First-principles data

In1 N1, ruthenium at an interstitial site by r2SCAN with HSE06 band edges (remark: an unsure finite-size correction; a lower state may be missing; this method missed its lab check on levels) => E_ZPL (hole capture, initial charge +2) 0.44 eV, lattice reorganization energy λ (h⁺ capture, initial q = +2) 0.43 eV, average vibrational quantum for hole capture by a center of charge +2 31 meV, classical energy barrier for hole capture by multiphonon emission at charge +2 0.00 eV
Hf1 O4 Zr1 in P1̄, triclinic, substitutional boron impurity at the hafnium site, ordered alloy by DD-RSH-CAM (remark: this method missed its lab check on levels) => 0–0 transition energy for electron capture starting from charge state 0 4.75 eV, structural relaxation energy after a defect of charge 0 captures an electron 1.53 eV, ⟨ħω⟩ (e⁻ capture, initial q = 0) 60 meV, Huang–Rhys factor S (lower bound, electron capture, q = 0) 25.4, classical ΔE_b for nonradiative electron capture at charge 0 1.70 eV, free-to-bound emission peak (radiative electron capture, initial q = 0) 3.23 eV
4H-SiC in P6₃mc, hexagonal, substitutional lithium impurity at the carbon site, Wyckoff 2a site, 4-fold coordinated by Si, mean neighbour distance 1.89 Å by r2SCAN with HSE06 band edges => E_ZPL (hole capture, initial charge +1) 1.61 eV, lattice reorganization energy λ (h⁺ capture, initial q = +1) 0.57 eV, average vibrational quantum for hole capture by a center of charge +1 59 meV, S (Huang–Rhys, lower bound) for h⁺ capture at q = +1 9.7, classical energy barrier for hole capture by multiphonon emission at charge +1 0.48 eV, emission FWHM at 300 K for hole capture in charge state +1 0.48 eV
N2 O1 Si2 in Cmc2₁, orthorhombic, substitutional iron impurity at the silicon site by r2SCAN with HSE06 band edges (remark: this method missed its lab check on levels) => 0–0 transition energy for electron capture starting from charge state 0 4.88 eV, structural relaxation energy after a defect of charge 0 captures an electron 0.80 eV, ⟨ħω⟩ (e⁻ capture, initial q = 0) 104 meV, Huang–Rhys factor S (lower bound, electron capture, q = 0) 7.7, classical ΔE_b for nonradiative electron capture at charge 0 5.20 eV, PL band width W(300 K) for electron capture by the 0 state 0.69 eV
C in Fd3̄m, cubic, copper at a substitutional site by HSE06 hybrid DFT (remark: this method missed its lab check on levels) => E_ZPL (hole capture, initial charge -1) 2.74 eV, lattice reorganization energy λ (h⁺ capture, initial q = -1) 0.18 eV, average vibrational quantum for hole capture by a center of charge -1 101 meV, S (Huang–Rhys, lower bound) for h⁺ capture at q = -1 1.8, classical energy barrier for hole capture by multiphonon emission at charge -1 9.09 eV, vertical emission energy for radiative hole capture by the -1 state 2.56 eV
ZnInGaO4 in R3m, Ce on In's site by HSE06 hybrid DFT (remark: not checked against measurements) => E_ZPL (hole capture, initial charge 0) 2.70 eV, lattice reorganization energy λ (h⁺ capture, initial q = 0) 1.06 eV, average vibrational quantum for hole capture by a center of charge 0 64 meV, S (Huang–Rhys, lower bound) for h⁺ capture at q = 0 16.6, classical energy barrier for hole capture by multiphonon emission at charge 0 0.63 eV, vertical emission energy for radiative hole capture by the 0 state 1.64 eV
Al7 In1 N8 in Cm, monoclinic, substitutional beryllium impurity at the aluminum site, chemically ordered alloy, 4b site, 4 N neighbors, mean bond length 1.89 Å by DD-RSH-CAM (remark: a lower state may be missing; this method missed its lab check on levels) => 0–0 transition energy for electron capture starting from charge state 0 3.53 eV, structural relaxation energy after a defect of charge 0 captures an electron 1.20 eV, ⟨ħω⟩ (e⁻ capture, initial q = 0) 64 meV, Huang–Rhys factor S (lower bound, electron capture, q = 0) 18.8, classical ΔE_b for nonradiative electron capture at charge 0 1.14 eV, free-to-bound emission peak (radiative electron capture, initial q = 0) 2.34 eV
h-BN in P6₃/mmc, hexagonal, substitutional phosphorus impurity at the nitrogen site by DD-RSH-CAM => 0–0 transition energy for electron capture starting from charge state +1 5.61 eV, structural relaxation energy after a defect of charge +1 captures an electron 0.50 eV, ⟨ħω⟩ (e⁻ capture, initial q = +1) 113 meV, classical ΔE_b for nonradiative electron capture at charge +1 13.06 eV, free-to-bound emission peak (radiative electron capture, initial q = +1) 5.11 eV, PL band width W(300 K) for electron capture by the +1 state 0.57 eV
rutile TiO₂, substitutional arsenic impurity at the titanium site by DD-RSH-CAM (remark: a charge may not be stable; this method missed its lab check on levels) => E_ZPL (hole capture, initial charge 0) 3.25 eV, lattice reorganization energy λ (h⁺ capture, initial q = 0) 1.01 eV, average vibrational quantum for hole capture by a center of charge 0 80 meV, S (Huang–Rhys, lower bound) for h⁺ capture at q = 0 12.7, classical energy barrier for hole capture by multiphonon emission at charge 0 1.24 eV, vertical emission energy for radiative hole capture by the 0 state 2.24 eV
rutile SnO2 in P42/mnm, Ru on Sn's site by r2SCAN with HSE06 band edges => E_ZPL (hole capture, initial charge 0) 1.71 eV, lattice reorganization energy λ (h⁺ capture, initial q = 0) 0.59 eV, average vibrational quantum for hole capture by a center of charge 0 72 meV, S (Huang–Rhys, lower bound) for h⁺ capture at q = 0 8.1, classical energy barrier for hole capture by multiphonon emission at charge 0 0.54 eV, emission FWHM at 300 K for hole capture in charge state 0 0.52 eV
ferroelectric orthorhombic HfO₂, potassium at an interstitial site by HSE06 hybrid DFT (remark: the carriers may be the host's own; a lower state may be missing; this method missed its lab check on levels) => E_ZPL (hole capture, initial charge 0) 4.80 eV, lattice reorganization energy λ (h⁺ capture, initial q = 0) 1.27 eV, average vibrational quantum for hole capture by a center of charge 0 58 meV, S (Huang–Rhys, lower bound) for h⁺ capture at q = 0 22.0, classical energy barrier for hole capture by multiphonon emission at charge 0 2.47 eV, vertical emission energy for radiative hole capture by the 0 state 3.54 eV
wurtzite ZnO in P63mc, Au on Zn's site by r2SCAN with HSE06 band edges (remark: this method missed its lab check on levels) => E_ZPL (hole capture, initial charge -1) 1.64 eV, lattice reorganization energy λ (h⁺ capture, initial q = -1) 0.46 eV, average vibrational quantum for hole capture by a center of charge -1 45 meV, S (Huang–Rhys, lower bound) for h⁺ capture at q = -1 10.3, classical energy barrier for hole capture by multiphonon emission at charge -1 0.75 eV, emission FWHM at 300 K for hole capture in charge state -1 0.41 eV
tetragonal BaTiO₃, substitutional copper impurity at the barium site by HSE06 hybrid DFT (remark: the perfect host is probably unstable at 0 K; this method missed its lab check on levels) => 0–0 transition energy for electron capture starting from charge state +1 2.30 eV, structural relaxation energy after a defect of charge +1 captures an electron 1.18 eV, ⟨ħω⟩ (e⁻ capture, initial q = +1) 74 meV, Huang–Rhys factor S (lower bound, electron capture, q = +1) 15.9, classical ΔE_b for nonradiative electron capture at charge +1 0.27 eV, free-to-bound emission peak (radiative electron capture, initial q = +1) 1.12 eV
Al7 Ga1 N8 in Cm, monoclinic, substitutional chlorine impurity at the nitrogen site, chemically ordered alloy, 4b position with a first shell of 3 Al and 1 Ga at a mean radius of 1.90 Å by r2SCAN with HSE06 band edges => E_ZPL (hole capture, initial charge +1) 4.28 eV, lattice reorganization energy λ (h⁺ capture, initial q = +1) 1.33 eV, average vibrational quantum for hole capture by a center of charge +1 71 meV, S (Huang–Rhys, lower bound) for h⁺ capture at q = +1 18.8, classical energy barrier for hole capture by multiphonon emission at charge +1 1.63 eV, emission FWHM at 300 K for hole capture in charge state +1 0.77 eV
zinc-blende BP in F4̄3m, cubic, substitutional magnesium impurity at the boron site by DD-RSH-CAM (remark: this method missed its lab check on levels) => 0–0 transition energy for electron capture starting from charge state 0 1.32 eV, structural relaxation energy after a defect of charge 0 captures an electron 0.15 eV, ⟨ħω⟩ (e⁻ capture, initial q = 0) 78 meV, Huang–Rhys factor S (lower bound, electron capture, q = 0) 1.9, classical ΔE_b for nonradiative electron capture at charge 0 2.30 eV, free-to-bound emission peak (radiative electron capture, initial q = 0) 1.17 eV
GeAsSe in Pnna, interstitial B by r2SCAN+rVV10 with HSE06 band edges (remark: a lower state may be missing) => E_ZPL (hole capture, initial charge -1) 1.36 eV, lattice reorganization energy λ (h⁺ capture, initial q = -1) 0.12 eV, average vibrational quantum for hole capture by a center of charge -1 21 meV, S (Huang–Rhys, lower bound) for h⁺ capture at q = -1 5.8, classical energy barrier for hole capture by multiphonon emission at charge -1 3.11 eV, emission FWHM at 300 K for hole capture in charge state -1 0.19 eV
2H-MoS₂, substitutional lead impurity at the molybdenum site by r2SCAN+rVV10 with HSE06 band edges => E_ZPL (hole capture, initial charge -2) 0.96 eV, lattice reorganization energy λ (h⁺ capture, initial q = -2) 0.03 eV, emission FWHM at 300 K for hole capture in charge state -2 0.10 eV
Cu2O in Pn-3m, Sb on Cu's site by r2SCAN with HSE06 band edges => E_ZPL (hole capture, initial charge 0) 1.05 eV, lattice reorganization energy λ (h⁺ capture, initial q = 0) 0.07 eV, emission FWHM at 300 K for hole capture in charge state 0 0.14 eV
wurtzite AlN in P63mc, Si on N's site by HSE06 hybrid DFT (remark: not checked against measurements) => 0–0 transition energy for electron capture starting from charge state 0 2.70 eV, structural relaxation energy after a defect of charge 0 captures an electron 0.70 eV, ⟨ħω⟩ (e⁻ capture, initial q = 0) 79 meV, Huang–Rhys factor S (lower bound, electron capture, q = 0) 8.9, classical ΔE_b for nonradiative electron capture at charge 0 1.43 eV, free-to-bound emission peak (radiative electron capture, initial q = 0) 2.00 eV
Te1 Zn1, substitutional tungsten impurity at the zinc site by HSE06 hybrid DFT => 0–0 transition energy for electron capture starting from charge state +1 1.22 eV, structural relaxation energy after a defect of charge +1 captures an electron 0.21 eV, ⟨ħω⟩ (e⁻ capture, initial q = +1) 18 meV, Huang–Rhys factor S (lower bound, electron capture, q = +1) 11.4, classical ΔE_b for nonradiative electron capture at charge +1 1.25 eV, free-to-bound emission peak (radiative electron capture, initial q = +1) 1.01 eV
O2 Zr1 in P4₂/nmc, tetragonal, palladium at an interstitial site by HSE06 hybrid DFT (remark: a lower state may be missing; this method missed its lab check on levels) => E_ZPL (hole capture, initial charge +1) 3.02 eV, lattice reorganization energy λ (h⁺ capture, initial q = +1) 1.47 eV, average vibrational quantum for hole capture by a center of charge +1 54 meV, S (Huang–Rhys, lower bound) for h⁺ capture at q = +1 27.1, classical energy barrier for hole capture by multiphonon emission at charge +1 0.41 eV, vertical emission energy for radiative hole capture by the +1 state 1.55 eV
B-Ta2O5 in C2/c, vanadium (V, which isn't a vacancy) on Ta's site by DD-RSH-CAM (remark: this method missed its lab check on levels) => E_ZPL (hole capture, initial charge -2) 3.34 eV, lattice reorganization energy λ (h⁺ capture, initial q = -2) 1.38 eV, average vibrational quantum for hole capture by a center of charge -2 86 meV, S (Huang–Rhys, lower bound) for h⁺ capture at q = -2 15.9, classical energy barrier for hole capture by multiphonon emission at charge -2 0.70 eV, vertical emission energy for radiative hole capture by the -2 state 1.96 eV
O3 W1 in P2₁/c, monoclinic, substitutional ruthenium impurity at the tungsten site by r2SCAN with HSE06 band edges => E_ZPL (hole capture, initial charge -1) 1.56 eV, lattice reorganization energy λ (h⁺ capture, initial q = -1) 0.72 eV, average vibrational quantum for hole capture by a center of charge -1 70 meV, S (Huang–Rhys, lower bound) for h⁺ capture at q = -1 10.3, classical energy barrier for hole capture by multiphonon emission at charge -1 0.24 eV, emission FWHM at 300 K for hole capture in charge state -1 0.57 eV
Al3 N4 Y1 in Cm, monoclinic, substitutional antimony impurity at the yttrium site, ordered alloy by r2SCAN with HSE06 band edges => E_ZPL (hole capture, initial charge +1) 2.54 eV, lattice reorganization energy λ (h⁺ capture, initial q = +1) 1.08 eV, average vibrational quantum for hole capture by a center of charge +1 58 meV, S (Huang–Rhys, lower bound) for h⁺ capture at q = +1 18.7, classical energy barrier for hole capture by multiphonon emission at charge +1 0.49 eV, emission FWHM at 300 K for hole capture in charge state +1 0.66 eV